First-principles data

Calculations on TaGeNi12Ga2 (space group I4/mmm) (-1.5% biaxial strain in the (001) plane) with r2SCAN yield a lattice strain perpendicular to the (001) planes of 1.994 %. With PBEsol, we obtain for SnSi2O6 (space group C222) (on the lattice of Si2GeO6) a calculated bandgap energy of 3.3 eV. With LDA, we obtain for 1T-SiTe2 (space group P-3m1) (-3% uniaxial strain along [11-20]) a calculated bandgap energy of 0.0 eV. Calculations on Pd3Au2Sn3 (space group R-3m) with rev-vdW-DF2 (remark: doubtful: it includes the strain energy of another functional's geometry) yield a formation energy per atom of -0.1 eV/atom.